First-principles data

r2SCAN + Boltzmann transport with a constant relaxation time run on V3S (space group I-42m), r2SCAN structure (remark: this method missed its lab check on Hall coefficients for a constant mean free path) finished: low-field Hall coefficient R0 for H ∥ a at T = 295 K = -3.15 ×10⁻¹⁰ m³/C, ordinary weak-field Hall coefficient at 295 K with the field along the c axis (negative for electron-like carriers) = -2.46 ×10⁻¹⁰ m³/C, ordinary ⟨RH⟩ (295 K, B → 0, orientation average) = -2.92 ×10⁻¹⁰ m³/C
HSE06 + Boltzmann transport with a constant mean free path run on purple gold (AuAl₂), relaxed using the r2SCAN functional (remark: the same calculation in r2SCAN missed its lab check) finished: ordinary RH at 295 K (low-field limit, negative if electron-like) = 1.94 ×10⁻¹⁰ m³/C
PBEsol + Boltzmann transport with a constant relaxation time run on Sc₅Rh₂In₄ intermetallic (space group Pbam), at the r2SCAN equilibrium geometry, lattice constants ordered c < a < b (remark: the same calculation in r2SCAN missed its lab check on Hall coefficients for a constant mean free path; a component's sign depends on the scattering that is assumed; so anisotropic that a polycrystal's value can lie far from the mean) finished: low-field Hall coefficient R0 for H ∥ a at T = 295 K = -1.19 ×10⁻¹⁰ m³/C, ordinary RH (B ∥ b, B → 0, 295 K) = -0.429 ×10⁻¹⁰ m³/C, ordinary weak-field Hall coefficient at 295 K with the field along the c axis (negative for electron-like carriers) = -6.68 ×10⁻¹⁰ m³/C, ordinary ⟨RH⟩ (295 K, B → 0, orientation average) = -2.77 ×10⁻¹⁰ m³/C
LAK + Boltzmann transport with a constant mean free path run on TiS (space group P-6m2), r2SCAN structure (remark: the same calculation in r2SCAN missed its lab check; a component's sign depends on the scattering that is assumed) finished: low-field Hall coefficient R0 for H ∥ a at T = 295 K = 48.4 ×10⁻¹⁰ m³/C, ordinary weak-field Hall coefficient at 295 K with the field along the c axis (negative for electron-like carriers) = 2.41 ×10⁻¹⁰ m³/C, ordinary ⟨RH⟩ (295 K, B → 0, orientation average) = 33.1 ×10⁻¹⁰ m³/C
r2SCAN + spin-orbit coupling + Boltzmann transport with a constant relaxation time run on lithium yttrium copper phosphide (LiYCu₂P₂) (space group P3̄m1), relaxed using the r2SCAN functional (remark: the same calculation in r2SCAN missed its lab check on Hall coefficients for a constant mean free path) finished: low-field Hall coefficient R0 for H ∥ a at T = 295 K = -35.0 ×10⁻¹⁰ m³/C, ordinary weak-field Hall coefficient at 295 K with the field along the c axis (negative for electron-like carriers) = 23.9 ×10⁻¹⁰ m³/C, ordinary ⟨RH⟩ (295 K, B → 0, orientation average) = -15.4 ×10⁻¹⁰ m³/C
r2SCAN + Boltzmann transport with a constant relaxation time run on LaRh2P2 (space group P4/nmm), r2SCAN structure (remark: this method missed its lab check on Hall coefficients for a constant mean free path; so anisotropic that a polycrystal's value can lie far from the mean) finished: low-field Hall coefficient R0 for H ∥ a at T = 295 K = 5.33 ×10⁻¹⁰ m³/C, ordinary weak-field Hall coefficient at 295 K with the field along the c axis (negative for electron-like carriers) = 3.42 ×10⁻¹⁰ m³/C, ordinary ⟨RH⟩ (295 K, B → 0, orientation average) = 4.69 ×10⁻¹⁰ m³/C
HSE06 + Boltzmann transport with a constant mean free path run on lithium copper phosphide (Li₂CuP) (space group P6₃/mmc), relaxed using the r2SCAN functional (remark: the same calculation in r2SCAN missed its lab check; so anisotropic that a polycrystal's value can lie far from the mean) finished: low-field Hall coefficient R0 for H ∥ a at T = 295 K = -40.6 ×10⁻¹⁰ m³/C, ordinary weak-field Hall coefficient at 295 K with the field along the c axis (negative for electron-like carriers) = 70.9 ×10⁻¹⁰ m³/C, ordinary ⟨RH⟩ (295 K, B → 0, orientation average) = -3.44 ×10⁻¹⁰ m³/C
RPBE + Boltzmann transport with electron-phonon scattering run on hcp Sr (space group P63/mmc) (remark: the same calculation in r2SCAN missed its lab check on Hall coefficients for a constant mean free path; may not be converged) finished: low-field Hall coefficient R0 for H ∥ a at T = 295 K = 4.71 ×10⁻¹⁰ m³/C, ordinary weak-field Hall coefficient at 295 K with the field along the c axis (negative for electron-like carriers) = 9.67 ×10⁻¹⁰ m³/C, ordinary ⟨RH⟩ (295 K, B → 0, orientation average) = 6.36 ×10⁻¹⁰ m³/C, phonon-limited μH at 295 K (from directional averages) = 51 cm²/(V s)
LAK + Boltzmann transport with a constant mean free path run on antiperovskite Y3TlC (space group Pm-3m), r2SCAN structure (remark: the same calculation in r2SCAN missed its lab check; its Fermi surface is small, so slight doping could change this greatly) finished: ordinary RH at 295 K (low-field limit, negative if electron-like) = -219 ×10⁻¹⁰ m³/C
RPBE + Boltzmann transport with electron-phonon scattering run on hcp Hf (space group P6₃/mmc) (remark: the same calculation in r2SCAN missed its lab check on Hall coefficients for a constant mean free path) finished: low-field Hall coefficient R0 for H ∥ a at T = 295 K = -2.25 ×10⁻¹⁰ m³/C, ordinary weak-field Hall coefficient at 295 K with the field along the c axis (negative for electron-like carriers) = 0.404 ×10⁻¹⁰ m³/C, ordinary ⟨RH⟩ (295 K, B → 0, orientation average) = -1.36 ×10⁻¹⁰ m³/C, phonon-limited μH at 295 K (from directional averages) = 4.7 cm²/(V s)
r2SCAN + Boltzmann transport with a constant relaxation time run on B19 WIr, at the r2SCAN equilibrium geometry, lattice constants ordered b < a < c (remark: this method missed its lab check on Hall coefficients for a constant mean free path) finished: low-field Hall coefficient R0 for H ∥ a at T = 295 K = 2.18 ×10⁻¹⁰ m³/C, ordinary RH (B ∥ b, B → 0, 295 K) = 2.73 ×10⁻¹⁰ m³/C, ordinary weak-field Hall coefficient at 295 K with the field along the c axis (negative for electron-like carriers) = 1.22 ×10⁻¹⁰ m³/C, ordinary ⟨RH⟩ (295 K, B → 0, orientation average) = 2.04 ×10⁻¹⁰ m³/C
LAK + Boltzmann transport with a constant relaxation time run on LuB2C2 (space group P4/mbm), r2SCAN structure (remark: the same calculation in r2SCAN missed its lab check on Hall coefficients for a constant mean free path) finished: low-field Hall coefficient R0 for H ∥ a at T = 295 K = -2.34 ×10⁻¹⁰ m³/C, ordinary weak-field Hall coefficient at 295 K with the field along the c axis (negative for electron-like carriers) = -2.85 ×10⁻¹⁰ m³/C, ordinary ⟨RH⟩ (295 K, B → 0, orientation average) = -2.51 ×10⁻¹⁰ m³/C
PBEsol + Boltzmann transport with a constant mean free path run on CsCl-type LuCd, relaxed using the r2SCAN functional (remark: the same calculation in r2SCAN missed its lab check; the mean Hall coefficient's sign depends on the scattering that is assumed) finished: ordinary RH at 295 K (low-field limit, negative if electron-like) = 0.813 ×10⁻¹⁰ m³/C
PBEsol + Boltzmann transport with a constant relaxation time run on ThSi2-type BaGe₂ (space group I4₁/amd), relaxed using the r2SCAN functional (remark: the same calculation in r2SCAN missed its lab check on Hall coefficients for a constant mean free path) finished: low-field Hall coefficient R0 for H ∥ a at T = 295 K = 3.50 ×10⁻¹⁰ m³/C, ordinary weak-field Hall coefficient at 295 K with the field along the c axis (negative for electron-like carriers) = 1.88 ×10⁻¹⁰ m³/C, ordinary ⟨RH⟩ (295 K, B → 0, orientation average) = 2.96 ×10⁻¹⁰ m³/C
HSE06 + Boltzmann transport with a constant relaxation time run on LuNi (space group Pnma), r2SCAN structure, axes b < c < a (remark: the same calculation in r2SCAN missed its lab check on Hall coefficients for a constant mean free path; a component's sign depends on the scattering that is assumed; so anisotropic that a polycrystal's value can lie far from the mean) finished: low-field Hall coefficient R0 for H ∥ a at T = 295 K = 1.05 ×10⁻¹⁰ m³/C, ordinary RH (B ∥ b, B → 0, 295 K) = -0.521 ×10⁻¹⁰ m³/C, ordinary weak-field Hall coefficient at 295 K with the field along the c axis (negative for electron-like carriers) = 1.75 ×10⁻¹⁰ m³/C, ordinary ⟨RH⟩ (295 K, B → 0, orientation average) = 0.758 ×10⁻¹⁰ m³/C
HSE06 + Boltzmann transport with a constant relaxation time run on hafnium copper germanide (Hf₃Cu₄Ge₂) (space group P6̄2m), relaxed using the r2SCAN functional (remark: the same calculation in r2SCAN missed its lab check on Hall coefficients for a constant mean free path) finished: low-field Hall coefficient R0 for H ∥ a at T = 295 K = -2.24 ×10⁻¹⁰ m³/C, ordinary weak-field Hall coefficient at 295 K with the field along the c axis (negative for electron-like carriers) = 2.07 ×10⁻¹⁰ m³/C, ordinary ⟨RH⟩ (295 K, B → 0, orientation average) = -0.806 ×10⁻¹⁰ m³/C
r2SCAN + spin-orbit coupling + Boltzmann transport with a constant relaxation time run on rhenium boride (Re₇B₃) (space group P6₃mc), relaxed using the r2SCAN functional (remark: the same calculation in r2SCAN missed its lab check on Hall coefficients for a constant mean free path; a component's sign depends on the scattering that is assumed) finished: low-field Hall coefficient R0 for H ∥ a at T = 295 K = 0.218 ×10⁻¹⁰ m³/C, ordinary weak-field Hall coefficient at 295 K with the field along the c axis (negative for electron-like carriers) = -4.37 ×10⁻¹⁰ m³/C, ordinary ⟨RH⟩ (295 K, B → 0, orientation average) = -1.31 ×10⁻¹⁰ m³/C
HSE06 + Boltzmann transport with a constant relaxation time run on yttrium ruthenium germanide (Y₂Ru₃Ge₅) (space group Ibam), at the r2SCAN equilibrium geometry, lattice constants ordered c < a < b (remark: the same calculation in r2SCAN missed its lab check on Hall coefficients for a constant mean free path; this method found a gap on its coarse mesh, which may be false; the mean Hall coefficient's sign depends on the scattering that is assumed; so anisotropic that a polycrystal's value can lie far from the mean) finished: low-field Hall coefficient R0 for H ∥ a at T = 295 K = -18.9 ×10⁻¹⁰ m³/C, ordinary RH (B ∥ b, B → 0, 295 K) = 9.34 ×10⁻¹⁰ m³/C, ordinary weak-field Hall coefficient at 295 K with the field along the c axis (negative for electron-like carriers) = 1.82 ×10⁻¹⁰ m³/C, ordinary ⟨RH⟩ (295 K, B → 0, orientation average) = -2.58 ×10⁻¹⁰ m³/C
r2SCAN + Boltzmann transport with a constant mean free path run on Au₂Bi intermetallic (space group Fd3̄m), relaxed using the r2SCAN functional (remark: this method missed its lab check; the bands' parts of the mean Hall coefficient nearly cancel, so unequal scattering could change even its sign) finished: ordinary RH at 295 K (low-field limit, negative if electron-like) = 0.249 ×10⁻¹⁰ m³/C
PBEsol + Boltzmann transport with a constant relaxation time run on ZrNi₄Zn intermetallic (space group F4̄3m), relaxed using the r2SCAN functional (remark: the same calculation in r2SCAN missed its lab check on Hall coefficients for a constant mean free path) finished: ordinary RH at 295 K (low-field limit, negative if electron-like) = 4.79 ×10⁻¹⁰ m³/C
LAK + Boltzmann transport with a constant relaxation time run on niobium aluminum carbide (Nb₃Al₂C) (space group P4₁32), relaxed using the r2SCAN functional (remark: the same calculation in r2SCAN missed its lab check on Hall coefficients for a constant mean free path) finished: ordinary RH at 295 K (low-field limit, negative if electron-like) = -6.00 ×10⁻¹⁰ m³/C
r2SCAN + Boltzmann transport with electron-phonon scattering run on anti-CdI2-type Ti2O (space group P-3m1) (remark: this method missed its lab check on Hall coefficients for a constant mean free path) finished: low-field Hall coefficient R0 for H ∥ a at T = 295 K = -3.31 ×10⁻¹⁰ m³/C, ordinary weak-field Hall coefficient at 295 K with the field along the c axis (negative for electron-like carriers) = -0.360 ×10⁻¹⁰ m³/C, ordinary ⟨RH⟩ (295 K, B → 0, orientation average) = -2.33 ×10⁻¹⁰ m³/C, phonon-limited μH at 295 K (from directional averages) = 12 cm²/(V s)
LAK + Boltzmann transport with a constant relaxation time run on Pd2In (space group Pnma), r2SCAN structure, axes b < a < c (remark: the same calculation in r2SCAN missed its lab check on Hall coefficients for a constant mean free path; the mean Hall coefficient's sign depends on the scattering that is assumed; so anisotropic that a polycrystal's value can lie far from the mean) finished: low-field Hall coefficient R0 for H ∥ a at T = 295 K = 0.639 ×10⁻¹⁰ m³/C, ordinary RH (B ∥ b, B → 0, 295 K) = -1.94 ×10⁻¹⁰ m³/C, ordinary weak-field Hall coefficient at 295 K with the field along the c axis (negative for electron-like carriers) = 0.873 ×10⁻¹⁰ m³/C, ordinary ⟨RH⟩ (295 K, B → 0, orientation average) = -0.141 ×10⁻¹⁰ m³/C
LAK + Boltzmann transport with a constant mean free path run on CrB-type YGe (space group Cmcm), at the r2SCAN equilibrium geometry, lattice constants ordered c < a < b (remark: the same calculation in r2SCAN missed its lab check; a component's sign depends on the scattering that is assumed; so anisotropic that a polycrystal's value can lie far from the mean) finished: low-field Hall coefficient R0 for H ∥ a at T = 295 K = 0.006 ×10⁻¹⁰ m³/C, ordinary RH (B ∥ b, B → 0, 295 K) = 2.41 ×10⁻¹⁰ m³/C, ordinary weak-field Hall coefficient at 295 K with the field along the c axis (negative for electron-like carriers) = 6.00 ×10⁻¹⁰ m³/C, ordinary ⟨RH⟩ (295 K, B → 0, orientation average) = 2.81 ×10⁻¹⁰ m³/C